First-principles data

According to DFT (r2SCAN), ZnLi₂GeS₄ (space group Pc, monoclinic) (calculated at 300 K) has a 50% quantile of the κ_L-weighted phonon frequency distribution for a 100 nm grain size of 58 1/cm and a 90% quantile of the κ_L-weighted phonon frequency distribution for a 100 nm grain size of 116 1/cm.
According to r2SCAN+rVV10, MgBaSbF (space group P4/nmm, tetragonal) (calculated at 300 K) has a 50% quantile of the κ_L-weighted phonon frequency distribution for a 100 nm grain size of 61 1/cm and a 90% quantile of the κ_L-weighted phonon frequency distribution for a 100 nm grain size of 208 1/cm.
At the r2SCAN+rVV10 level, BPS₄ (space group I222, orthorhombic) (calculated at 300 K) shows a 50% quantile of the κ_L-weighted phonon frequency distribution for a 100 nm grain size of 167 1/cm and a 90% quantile of the κ_L-weighted phonon frequency distribution for a 100 nm grain size of 289 1/cm.
At the DFT (r2SCAN) level, orthorhombic TiDy₂O₅ (calculated at 300 K) shows a 50% quantile of the κ_L-weighted phonon frequency distribution for a 100 nm grain size of 75 1/cm and a 90% quantile of the κ_L-weighted phonon frequency distribution for a 100 nm grain size of 274 1/cm.
According to DFT (r2SCAN), MgCaSiO₄ olivine (calculated at 300 K) has a 50% quantile of the κ_L-weighted phonon frequency distribution for a 100 nm grain size of 108 1/cm and a 90% quantile of the κ_L-weighted phonon frequency distribution for a 100 nm grain size of 243 1/cm.
According to r2SCAN+rVV10, YSbS₃ (space group P2₁/m, monoclinic) (calculated at 600 K) has a 50% quantile of the κ_L-weighted phonon frequency distribution for a 100 nm grain size of 59 1/cm and a 90% quantile of the κ_L-weighted phonon frequency distribution for a 100 nm grain size of 168 1/cm.
According to DFT (r2SCAN), MoHoO₄Cl (space group C2/m, monoclinic) (calculated at 300 K) has a 50% quantile of the κ_L-weighted phonon frequency distribution for a 100 nm grain size of 53 1/cm and a 90% quantile of the κ_L-weighted phonon frequency distribution for a 100 nm grain size of 237 1/cm.
At the DFT (r2SCAN) level, Al₂Fe₃Si₃ (space group P1̄, triclinic) (calculated at 600 K) shows a 50% quantile of the κ_L-weighted phonon frequency distribution for a 100 nm grain size of 115 1/cm and a 90% quantile of the κ_L-weighted phonon frequency distribution for a 100 nm grain size of 302 1/cm.
At the DFT (r2SCAN) level, Ga₄SiO₈ (space group C2/m, monoclinic) (calculated at 300 K) shows a 50% quantile of the κ_L-weighted phonon frequency distribution for a 100 nm grain size of 121 1/cm and a 90% quantile of the κ_L-weighted phonon frequency distribution for a 100 nm grain size of 267 1/cm.
At the r2SCAN+U level, CrO (space group Cccm, orthorhombic) (calculated at 300 K) shows a 50% quantile of the κ_L-weighted phonon frequency distribution for a 100 nm grain size of 128 1/cm and a 90% quantile of the κ_L-weighted phonon frequency distribution for a 100 nm grain size of 260 1/cm.
According to r2SCAN+rVV10, CuKS (space group Pnma, orthorhombic) (calculated at 300 K) has a 50% quantile of the κ_L-weighted phonon frequency distribution for a 100 nm grain size of 39 1/cm and a 90% quantile of the κ_L-weighted phonon frequency distribution for a 100 nm grain size of 103 1/cm.
According to DFT (r2SCAN), AuOF (space group R-3) (at 300 K) has a 50% quantile of the κ_L-weighted phonon frequency distribution for a 100 nm grain size of 29 1/cm and a 90% quantile of the κ_L-weighted phonon frequency distribution for a 100 nm grain size of 80 1/cm.
At the r2SCAN+rVV10 level, ScSr₃P₃ (space group Pnma, orthorhombic) (calculated at 600 K) shows a 50% quantile of the κ_L-weighted phonon frequency distribution for a 100 nm grain size of 54 1/cm and a 90% quantile of the κ_L-weighted phonon frequency distribution for a 100 nm grain size of 168 1/cm.
According to DFT (r2SCAN), SnAgF₆ (space group P1̄, triclinic) (calculated at 300 K) has a 50% quantile of the κ_L-weighted phonon frequency distribution for a 100 nm grain size of 49 1/cm and a 90% quantile of the κ_L-weighted phonon frequency distribution for a 100 nm grain size of 241 1/cm.
At the DFT (r2SCAN) level, HfS2 (space group P21/m) (at 300 K) shows a 50% quantile of the κ_L-weighted phonon frequency distribution for a 100 nm grain size of 71 1/cm and a 90% quantile of the κ_L-weighted phonon frequency distribution for a 100 nm grain size of 235 1/cm.
According to r2SCAN+U, Mn2SiO4 (space group Pnma) (at 300 K) has a 50% quantile of the κ_L-weighted phonon frequency distribution for a 100 nm grain size of 81 1/cm and a 90% quantile of the κ_L-weighted phonon frequency distribution for a 100 nm grain size of 243 1/cm.